Simulation summary

At the optB88-vdW level, Ta2Se (P4/nmm) (+2.4% uniaxial strain along [100], other dimensions held) shows a DOS within ~0.2 eV of E_F of 0.624 states/eV per atom, a ΔE vs. the undeformed cell of 7.296 meV per atom and a σ_uniaxial (tensile > 0) of 5.091 GPa.

According to SOGGA, Mo2Si3C5 (#160) (ε_biax = +1% in the (0001) plane) has a DOS within ~0.2 eV of E_F of 0.351 states/eV per atom, a ΔE vs. the undeformed cell of 3.059 meV per atom and an average in-plane stress (σ_xx + σ_yy)/2 (tensile > 0) of 4.307 GPa.

At the hybrid DFT (HSE06) level, In2NAs (#115) ((001)-plane biaxial strain: -2.4%, cell clamped out of plane) shows a DOS within ~0.2 eV of E_F of 0.103 states/eV per atom.

According to r2SCAN+rVV10, FeCu4S4 (#121) (P = 4.5 GPa) has a DOS within ~0.2 eV of E_F of 0.290 states/eV per atom, a degree of spin polarisation around E_F of 96.38 % and a maximum site-projected spin moment of 3.194 Bohr magnetons.

According to DFT (LDA), ordered Sn0.5Ge3.5C (#119) (ε_biax = -1% in the (100) plane) (remark: doubtful) has a DOS within ~0.2 eV of E_F of 0.163 states/eV per atom.

At the hybrid DFT (HSE06) level, WFeCoSi (#216) shows a DOS within ~0.2 eV of E_F of 0.318 states/eV per atom, a degree of spin polarisation around E_F of 82.81 %, a Voigt–Reuss–Hill shear modulus of 97.61 GPa, a VRH-averaged elastic modulus E of 258.5 GPa, an elastic stiffness constant C11 of 327.7 GPa and an elastic stiffness constant C12 of 204.1 GPa.

In the lab, unstrained FePd (P4/mmm) shows an ordered moment of 2.9 μB (for Fe, neutron diffraction). According to DFT (r2SCAN), FePd (I41/amd) (-0.5% biaxial strain in the (001) plane) has a DOS within ~0.2 eV of E_F of 0.904 states/eV per atom, a mean Fermi speed of 3.131 10⁵ m/s, a degree of spin polarisation around E_F of -72.70 %, a maximum site-projected spin moment of 3.282 Bohr magnetons, a ΔE vs. the undeformed cell of 0.406 meV per atom and an average in-plane stress (σ_xx + σ_yy)/2 (tensile > 0) of -0.988 GPa.

According to DFT-PBEsol, SnSi3 (Cmcm) (-3% biaxial strain in the (001) plane) has a DOS within ~0.2 eV of E_F of 0.134 states/eV per atom, a ΔE vs. the undeformed cell of 18.77 meV per atom and an average in-plane stress (σ_xx + σ_yy)/2 (tensile > 0) of -4.092 GPa.

At the DFT-PBEsol level, MgSn4Se5 (R-3m) (+1% biaxial strain in the (0001) plane) shows a DOS within ~0.2 eV of E_F of 0.024 states/eV per atom, a ΔE vs. the undeformed cell of 1.149 meV per atom and an average in-plane stress (σ_xx + σ_yy)/2 (tensile > 0) of 0.765 GPa.

According to hybrid DFT (HSE06), Y2IrNi3 (#166) has a DOS within ~0.2 eV of E_F of 0.648 states/eV per atom, a Voigt–Reuss–Hill shear modulus of 43.44 GPa, a VRH-averaged elastic modulus E of 118.5 GPa, an elastic stiffness constant C11 of 209.9 GPa, an elastic stiffness constant C12 of 126.3 GPa and an elastic stiffness constant C13 of 104.2 GPa.

According to DFT-PBEsol, Hf2TiMnAl3 (#183) (-2% uniaxial deformation along [11-20]) has a DOS within ~0.2 eV of E_F of 0.742 states/eV per atom, a degree of spin polarisation around E_F of 30.19 %, a maximum site-projected spin moment of 1.555 Bohr magnetons, a ΔE vs. the undeformed cell of 4.065 meV per atom and a σ_uniaxial (tensile > 0) of -4.038 GPa.

According to DFT-PBEsol, MoSi2-type Zr2Pd (#139) has a DOS within ~0.2 eV of E_F of 0.672 states/eV per atom, a mean Fermi speed of 4.270 10⁵ m/s, an isotropically averaged Drude plasma energy of 4.598 eV, a bare in-plane plasma frequency ω_p,ab of 4.686 eV, an intraband plasma frequency ω_p (E ∥ c) of 4.416 eV and a directionally averaged resistivity–mean free path product of 12.61 10⁻¹⁶ Ω m².

At the DFT (r2SCAN) level, SrLaAu2Ga2 (P-3m1) shows a DOS within ~0.2 eV of E_F of 0.774 states/eV per atom.

According to r2SCAN+rVV10, TaNbW2C2 (Pm) has a DOS within ~0.2 eV of E_F of 0.378 states/eV per atom.

At the DFT-PBEsol level, ordered Ge0.75Sn0.25 (#166) shows a DOS within ~0.2 eV of E_F of 0.058 states/eV per atom.

At the hybrid DFT (HSE06) level, Zr6CSb (#148) shows a DOS within ~0.2 eV of E_F of 0.324 states/eV per atom, a Voigt–Reuss–Hill shear modulus of 61.82 GPa, a VRH-averaged elastic modulus E of 157.6 GPa, an elastic stiffness constant C11 of 201.5 GPa, an elastic stiffness constant C12 of 69.16 GPa and an elastic stiffness constant C13 of 75.22 GPa.